DFT results

According to DFT (PBEsol), TiSi$_3$O$_8$ (space group Immm) has an ε$_s$ of 26.8.
At the r²SCAN+D3(BJ) level, cubic aluminum nitride (space group F-43m) (remark: doubtful: it includes the strain energy of another functional's geometry) shows a ΔH$_f$ of -1.71 eV atom⁻¹. In experiments on AlN (P63mc), the formation enthalpy is -76.47 kcal/mol (single crystal, 298.15 K, direct nitridation calorimetry).
At the DFT (PBE) level, a (11-20) slab of beta-molybdenum diboride (space group R-3m) (4.5 Å film) shows a N(E) within ~0.2 eV of E$_F$ of 0.345 states/eV per atom.
At the r2SCAN meta-GGA level, Hf$_3$Ge$_2$ (space group P4/mbm) (remark: doubtful: it includes the strain energy of another functional's geometry) shows a ΔH$_f$ of -0.75 eV atom⁻¹.
According to DFT (PBEsol), the As$_{\mathrm{N}}$ defect (next to 4 Hf and 2 Ti) in HfTiN$_2$ (space group P4/mmm) (5% As) has a unit-cell edge length a of 3.144 Å, a c-axis length of 4.395 Å, an average distance from the impurity site to the 6 nearest atoms of 2.405 Å and a change in average atomic volume of 3.772 %.
At the DFT (PBE) level, MnVO$_4$ (space group P2$_1$/c) shows a minimum atomic pair distance r$_{min}$ of 1.878 Å.
According to HSE06@PBE, a (111) slab of thallium hexachlorostannate (space group Fm-3m) (5.9 Å film) has a computed minimum vertical band gap of 4.092 eV.
At the PBE0 level, Sc$_4$InAlN$_6$ (space group C2/m) shows a computed band-gap energy of 2.69 eV.